Computed values

Within hybrid DFT (HSE06), Ba substituting for Sr in Sr4As2Te (space group Fd-3m) (3.12% Ba) is found to have a lattice constant a of 13.28 Å, a mean distance from the doped site to its 4 nearest neighbours of 3.276 Å and a change in volume per atom of 0.461 %. Within hybrid DFT (HSE06), Fe at the Si position in O3SiZn (space group Ibam) (1 in every 8 substituted) is found to have a lattice constant a of 9.355 Å, a lattice constant b of 11.01 Å, a lattice constant c of 5.515 Å, a mean distance from the doped site to its 4 nearest neighbours of 1.768 Å and a change in volume per atom of 1.297 %. Zr substituting for Hf in Ti2HfCN2 (space group P-3m1) (12.5% Zr) was studied in DFT (r2SCAN), where its lattice constant a equals 3.103 Å, its lattice constant c equals 15.10 Å, its mean distance from the doped site to its 6 nearest neighbours equals 2.265 Å and its change in volume per atom equals 0.192 %. Within DFT (r2SCAN), Cd substituting for Na (6-fold site) in Na2AuSn3 (space group P63/mmc) (1 in 8) is found to have a lattice constant a of 9.695 Å, a lattice constant c of 7.560 Å, a mean distance from the doped site to its 6 nearest neighbours of 3.218 Å and a change in volume per atom of 0.388 %. V (space group Pm-3n) was studied in DFT (r2SCAN), where its lattice constant a equals 4.764 Å. Within DFT (r2SCAN), CaCu4In (space group F-43m) is found to have a lattice constant a of 7.186 Å. Ag at the Au position in Au2CrPd9 (space group P4/mmm) (1 in every 4 substituted) was studied in DFT (r2SCAN) (remark: not the ground state), where its lattice constant a equals 3.928 Å, its lattice constant c equals 11.85 Å, its mean distance from the doped site to its 12 nearest neighbours equals 2.803 Å and its change in volume per atom equals -0.106 %. LaNiSi2 (space group R-3m) was studied in DFT (r2SCAN), where its lattice constant a equals 3.920 Å, its lattice constant c equals 16.43 Å, its density equals 5.779 g/cm³, its mean distance to the nearest neighbour equals 2.536 Å and its shortest distance between two atoms equals 2.352 Å. Within DFT (r2SCAN), BaPd2Sn2 (space group P4/nmm) is found to have a lattice constant a of 4.781 Å, a lattice constant c of 10.72 Å, a density of 7.965 g/cm³, a mean distance to the nearest neighbour of 2.892 Å and a shortest distance between two atoms of 2.698 Å. CoPd2Al3 (space group P4/mmm) was studied in DFT (r2SCAN), where its lattice constant a equals 2.930 Å and its lattice constant c equals 9.293 Å. Within DFT (r2SCAN), Ru at the vanadium position in cubic O7V2Zr (space group Pa-3) (1 in every 8 substituted) is found to have a lattice constant a of 8.945 Å, a mean distance from the doped site to its 4 nearest neighbours of 1.787 Å and a change in volume per atom of 1.038 %. Hg3Te5Zn2 (space group C2) was studied in DFT (r2SCAN), where its lattice constant a equals 14.22 Å, its lattice constant b equals 6.390 Å and its lattice constant c equals 10.05 Å. Within r²SCAN+rVV10, MgPbSSe (space group P-6m2) is found to have a lattice constant a of 3.929 Å and a lattice constant c of 13.91 Å. TiAsS4 (space group P2/m) was studied in r²SCAN+D3(BJ), where its lattice constant a equals 5.736 Å, its lattice constant b equals 3.403 Å, its lattice constant c equals 6.095 Å, its density equals 3.504 g/cm³, its mean distance to the nearest neighbour equals 2.427 Å and its β of the conventional cell equals 90.53 °. As3CuSn2 (space group Cc) was studied in DFT (r2SCAN), where its lattice constant a equals 7.213 Å, its lattice constant b equals 12.50 Å and its lattice constant c equals 7.224 Å. Al at the Ge position in Ge2SnZr5 (space group Fmmm) (1 in every 8 substituted) was studied in DFT (r2SCAN), where its lattice constant a equals 10.25 Å, its lattice constant b equals 10.22 Å, its lattice constant c equals 12.72 Å, its mean distance from the doped site to its 9 nearest neighbours equals 2.838 Å and its change in volume per atom equals 0.276 %. IrPTi (space group Pnma) was studied in DFT (r2SCAN), where its lattice constant a equals 6.269 Å, its lattice constant b equals 3.716 Å and its lattice constant c equals 7.131 Å. Te at the P position in Fe3PW2 (space group P6_3/mmc) (1 in every 6 substituted) was studied in DFT (PBEsol), where its lattice constant a equals 4.744 Å, its lattice constant c equals 7.348 Å, its mean distance from the doped site to its 6 nearest neighbours equals 2.447 Å and its change in volume per atom equals 2.207 %. Te substituting for Si in Al2SiO5 (space group Pnnm) (1 in 4) was studied in hybrid DFT (HSE06), where its lattice constant a equals 7.789 Å, its lattice constant b equals 7.950 Å, its lattice constant c equals 5.679 Å, its mean distance from the doped site to its 4 nearest neighbours equals 1.925 Å and its change in volume per atom equals 2.795 %. Li at the Hg position in Cd3HgS2Se2 (space group R3m) (1 in every 4 substituted) was studied in DFT (r2SCAN), where its lattice constant a equals 4.223 Å, its lattice constant c equals 41.65 Å, its mean distance from the doped site to its 4 nearest neighbours equals 2.471 Å and its change in volume per atom equals -1.592 %. NSnY2 (space group P6_3/mmc) was studied in DFT (r2SCAN), where its lattice constant a equals 3.547 Å, its lattice constant c equals 15.27 Å, its density equals 6.199 g/cm³, its mean distance to the nearest neighbour equals 2.633 Å and its shortest distance between two atoms equals 2.433 Å. Within r²SCAN+D3(BJ), In at the Sn position (site 5 of 5) in S9SeSn5 (space group P3m1) (1 in every 15 substituted) is found to have a lattice constant a of 3.674 Å, a mean distance from the doped site to its 6 nearest neighbours of 2.618 Å and a change in volume per atom of -0.307 %. HfS4Sn (space group C2/m) was studied in r²SCAN+D3(BJ), where its lattice constant a equals 12.11 Å, its lattice constant b equals 3.639 Å and its lattice constant c equals 6.378 Å. Within DFT (r2SCAN), K at the La position (next to 4 Ga and 8 Si) in GaLa2Si3 (space group Fmmm) (25% K substitution) is found to have a lattice constant a of 8.188 Å, a lattice constant b of 9.177 Å, a lattice constant c of 14.36 Å, a mean distance from the doped site to its 12 nearest neighbours of 3.320 Å and a change in volume per atom of 1.690 %. Ni at the Ru position in B2IrRuY (space group I-4m2) (1 in every 5 substituted) was studied in DFT (r2SCAN), where its lattice constant a equals 3.858 Å, its lattice constant c equals 9.440 Å, its mean distance from the doped site to its 4 nearest neighbours equals 2.150 Å and its change in volume per atom equals -2.417 %. Br at the Te position in LiNaTe (space group Pnma) (1 in every 8 substituted) was studied in DFT (PBEsol), where its lattice constant a equals 7.673 Å, its lattice constant b equals 4.566 Å, its lattice constant c equals 8.329 Å, its mean distance from the doped site to its 9 nearest neighbours equals 3.085 Å and its change in volume per atom equals 1.291 %. Within DFT (r2SCAN), Al6NbNi3Ta2 (space group Cm) is found to have a lattice constant a of 10.17 Å, a lattice constant b of 2.872 Å and a lattice constant c of 12.69 Å. OSb2Sr4 (space group I4mm) was studied in DFT (r2SCAN), where its lattice constant a equals 4.984 Å, its lattice constant c equals 17.37 Å, its density equals 4.693 g/cm³, its mean distance to the nearest neighbour equals 2.868 Å and its mean distance from Sr to its nearest neighbour equals 2.714 Å. Cu at the Ti position in B11 AuTi (space group P4/nmm) (1 in every 16 substituted) was studied in DFT (r2SCAN), where its lattice constant a equals 3.328 Å, its lattice constant c equals 6.047 Å, its mean distance from the doped site to its 14 nearest neighbours equals 2.968 Å and its change in volume per atom equals -0.487 %. Within DFT (PBEsol), Gd substituting for Ti in L12 TiPt3 (space group Pm-3m) (1 in 8) is found to have a lattice constant a of 3.923 Å, a mean distance from the doped site to its 12 nearest neighbours of 2.852 Å and a change in volume per atom of 1.807 %. FePtNi2 (space group I-4m2) was studied in DFT (r2SCAN), where its lattice constant a equals 3.668 Å, its lattice constant c equals 7.282 Å, its density equals 12.49 g/cm³, its mean distance to the nearest neighbour equals 2.584 Å and its shortest distance between two atoms equals 2.584 Å. Ir3Ni4PtSi8 (space group Pm) was studied in DFT (r2SCAN), where its lattice constant a equals 5.352 Å, its lattice constant b equals 3.387 Å and its lattice constant c equals 11.68 Å.